First-principles data

Task: estimate the optB86b-vdW on r2SCAN geometries result for Si diffusion by exchange with a vacancy in cubic AlIr (space group Pm-3m) (substitutional on the Ir site, paired with V_Ir) (remark: not checked against measurements; an upper bound; activation energies built on it missed their lab check).
Answer: migration barrier in all three dimensions 3.65 eV and E_saddle,max (solute hops) − E_min (solute–vacancy pair) 0.81 eV

Q: What does r2SCAN+rVV10 give for the reaction Si-Si + H2S → Si-SH + H-Si of one molecule with one Si-Si bond in a-Si:H with 10 at.% H (H12Si108 model) (one typical site, d(Si–Si) = 2.36 Å, attacked Si bound to 4 Si, leaving Si to 4 Si, ∠(attacked–leaving–neighbor) = 88°, 102°, 111°) (remark: this method missed its lab check on reaction energies; a learned potential made the glass; other bonds change too; some cells of the glass have a lower form)?
A: The overall reaction energy from the free gas molecule and guest-free glass to the product (negative if downhill) is 1.85 eV.